SnSeTe(11-20) surface [P3m1, no. 156], 8.3 Å thick layer
functional: DFT-PBEsol
mean nearest-neighbour (NN) spacing: 2.689 Å
film thickness t from the outermost nuclear positions: 7.105 Å
separation of the closest pair of atoms: 2.596 Å

TiNbCN [R3m], (11-20) surface, 7.7 Å film
functional: DFT-PBEsol
mean nearest-neighbour (NN) spacing: 2.061 Å
film thickness t from the outermost nuclear positions: 6.175 Å
separation of the closest pair of atoms: 1.972 Å

ordered Ta<sub>0.5</sub>Nb<sub>0.5</sub>N(11-20) surface [P-6m2, no. 187], 8.9 Å thick layer
functional: DFT-PBE
mean nearest-neighbour (NN) spacing: 2.157 Å
film thickness t from the outermost nuclear positions: 7.221 Å
separation of the closest pair of atoms: 2.048 Å

indium(I) iodide(010) surface [Cmcm, no. 63], 18.7 Å thick layer
functional: DFT-PBEsol
mean nearest-neighbour (NN) spacing: 3.197 Å
film thickness t from the outermost nuclear positions: 16.11 Å
separation of the closest pair of atoms: 3.168 Å

tantalum pentoxide(010) surface [Pmmn, no. 59], 13.0 Å thick layer
functional: DFT-PBEsol
mean nearest-neighbour (NN) spacing: 1.920 Å
film thickness t from the outermost nuclear positions: 10.97 Å
separation of the closest pair of atoms: 1.872 Å

ordered W<sub>0.25</sub>Mo<sub>0.75</sub>(0001) surface [R-3m, no. 166], 3.7 Å thick layer
functional: DFT-PBE
mean nearest-neighbour (NN) spacing: 2.462 Å
film thickness t from the outermost nuclear positions: 2.402 Å
separation of the closest pair of atoms: 2.296 Å

Mn<sub>3</sub>Zn<sub>2</sub>Al(110) surface [P4/mmm, no. 123], 5.8 Å thick layer
functional: DFT-PBE
mean nearest-neighbour (NN) spacing: 2.607 Å
film thickness t from the outermost nuclear positions: 4.124 Å
separation of the closest pair of atoms: 2.576 Å

GeSiO4 [C2], (001) surface, 12.7 Å film
functional: DFT (r2SCAN)
mean nearest-neighbour (NN) spacing: 1.638 Å
film thickness t from the outermost nuclear positions: 12.04 Å
separation of the closest pair of atoms: 1.610 Å

PtNiAl<sub>2</sub>(100) surface [Pmn2<sub>1</sub>, no. 31], 6.2 Å thick layer
functional: DFT-PBE
mean nearest-neighbour (NN) spacing: 2.472 Å
film thickness t from the outermost nuclear positions: 4.104 Å
separation of the closest pair of atoms: 2.427 Å

SrCo<sub>2</sub>As<sub>2</sub>(101) surface [I4/mmm, no. 139], 3.8 Å thick layer
functional: DFT-PBE
mean nearest-neighbour (NN) spacing: 2.443 Å
film thickness t from the outermost nuclear positions: 2.832 Å
separation of the closest pair of atoms: 2.278 Å

RuNiSi<sub>2</sub>, slab model of the (110) surface, t ≈ 8 Å, outermost Ru atoms replaced with Co
functional: DFT-PBEsol
mean nearest-neighbour (NN) spacing: 2.384 Å
separation of the outermost nuclei along the surface normal: 6.259 Å
nearest-neighbour separation between a substitutional atom and the host film: 2.274 Å

ordered Cd<sub>0.8</sub>Zn<sub>0.2</sub>Te(100) surface [Imm2, no. 44], 4.6 Å thick layer
functional: DFT-PBE
mean nearest-neighbour (NN) spacing: 2.709 Å
film thickness t from the outermost nuclear positions: 2.933 Å
separation of the closest pair of atoms: 2.588 Å

BiSbSe<sub>3</sub> [R3m, no. 160], 2D sheet, 1 layer thick
functional: r²SCAN+D3(BJ)
mean nearest-neighbour (NN) spacing: 2.854 Å
separation of the outermost nuclei along the surface normal: 6.938 Å
lattice constant a: 4.071 Å

tungsten mononitride, slab model of the (11-20) surface, t ≈ 7 Å, outermost W atoms replaced with Cr
functional: DFT-PBE
mean nearest-neighbour (NN) spacing: 2.098 Å
separation of the outermost nuclei along the surface normal: 5.433 Å
nearest-neighbour separation between a substitutional atom and the host film: 2.022 Å

MgHg3ZnTe5 [Imm2], (100) surface, 4.5 Å film
functional: DFT-PBEsol
mean nearest-neighbour (NN) spacing: 2.693 Å
film thickness t from the outermost nuclear positions: 3.268 Å
separation of the closest pair of atoms: 2.568 Å

hcp copper(11-20) surface, 6.4 Å thick layer
functional: DFT-PBE
mean nearest-neighbour (NN) spacing: 2.488 Å
film thickness t from the outermost nuclear positions: 4.962 Å
separation of the closest pair of atoms: 2.481 Å

cesium hexafluorozirconate(10-10) surface [P-3m1, no. 164], 21.4 Å thick layer
functional: DFT (LDA)
mean nearest-neighbour (NN) spacing: 2.199 Å
film thickness t from the outermost nuclear positions: 19.43 Å
separation of the closest pair of atoms: 1.965 Å

barium orthotitanate(001) surface [I4/mmm, no. 139], 6.7 Å thick layer
functional: DFT-PBE
mean nearest-neighbour (NN) spacing: 2.219 Å
film thickness t from the outermost nuclear positions: 3.929 Å
separation of the closest pair of atoms: 1.964 Å

HfZrO4 [Pc], (010) surface, 5.3 Å film
functional: DFT-PBE
mean nearest-neighbour (NN) spacing: 2.002 Å
film thickness t from the outermost nuclear positions: 4.548 Å
separation of the closest pair of atoms: 1.985 Å

beta-NaFeO2-type magnesium silicon nitride(010) surface, 6.5 Å thick layer
functional: DFT-PBE
mean nearest-neighbour (NN) spacing: 1.780 Å
film thickness t from the outermost nuclear positions: 5.294 Å
separation of the closest pair of atoms: 1.649 Å

NaMnP(100) surface [P4/nmm, no. 129], 11.1 Å thick layer
functional: DFT-PBEsol
mean nearest-neighbour (NN) spacing: 2.468 Å
film thickness t from the outermost nuclear positions: 9.609 Å
separation of the closest pair of atoms: 2.233 Å

cobalt aluminide, slab model of the (110) surface, t ≈ 8 Å, outermost Al atoms replaced with Pt
functional: DFT-PBE
mean nearest-neighbour (NN) spacing: 2.492 Å
separation of the outermost nuclei along the surface normal: 7.091 Å
nearest-neighbour separation between a substitutional atom and the host film: 2.531 Å

MoCo<sub>2</sub>B<sub>4</sub>, slab model of the (001) surface, t ≈ 12 Å, outermost Co atoms replaced with Ru
functional: DFT-PBEsol
mean nearest-neighbour (NN) spacing: 1.955 Å
separation of the outermost nuclei along the surface normal: 10.94 Å
nearest-neighbour separation between a substitutional atom and the host film: 2.113 Å

rock-salt InN [Fm-3m], (110) surface, 11.5 Å film
functional: DFT-PBEsol
mean nearest-neighbour (NN) spacing: 2.268 Å
film thickness t from the outermost nuclear positions: 9.784 Å
separation of the closest pair of atoms: 2.193 Å

cubic strontium disilicide(001) surface, 6.6 Å thick layer
functional: DFT (r2SCAN)
mean nearest-neighbour (NN) spacing: 2.627 Å
film thickness t from the outermost nuclear positions: 5.197 Å
separation of the closest pair of atoms: 2.336 Å

bismuth tantalate(110) surface [I4<sub>1</sub>/amd, no. 141], 10.5 Å thick layer
functional: DFT-PBEsol
mean nearest-neighbour (NN) spacing: 1.922 Å
film thickness t from the outermost nuclear positions: 9.835 Å
separation of the closest pair of atoms: 1.831 Å

tin, slab model of the (110) surface, t ≈ 12 Å, outermost Sn atoms replaced with Si
functional: DFT-PBEsol
mean nearest-neighbour (NN) spacing: 2.816 Å
separation of the outermost nuclei along the surface normal: 9.716 Å
nearest-neighbour separation between a substitutional atom and the host film: 2.710 Å

ScIn3, (111) film, about 13 Å thick, with Mg for the outermost In
functional: DFT-PBEsol
mean nearest-neighbour (NN) spacing: 3.057 Å
separation of the outermost nuclei along the surface normal: 10.45 Å
nearest-neighbour separation between a substitutional atom and the host film: 3.163 Å

Au2O3 [Fdd2], (010) surface, 12.8 Å film
functional: DFT-PBEsol
mean nearest-neighbour (NN) spacing: 1.975 Å
film thickness t from the outermost nuclear positions: 11.61 Å
separation of the closest pair of atoms: 1.947 Å

D022 VNi<sub>3</sub>(100) surface, 3.5 Å thick layer
functional: DFT-PBEsol
mean nearest-neighbour (NN) spacing: 2.337 Å
film thickness t from the outermost nuclear positions: 1.793 Å
separation of the closest pair of atoms: 2.310 Å

NaBiSSe(100) surface [Pmn2<sub>1</sub>, no. 31], 4.2 Å thick layer
functional: DFT-PBE
mean nearest-neighbour (NN) spacing: 2.738 Å
film thickness t from the outermost nuclear positions: 3.253 Å
separation of the closest pair of atoms: 2.611 Å

ilmenite-type lithium metaarsenate(11-20) surface, 7.2 Å thick layer
functional: DFT (LDA)
mean nearest-neighbour (NN) spacing: 1.807 Å
film thickness t from the outermost nuclear positions: 7.300 Å
separation of the closest pair of atoms: 1.662 Å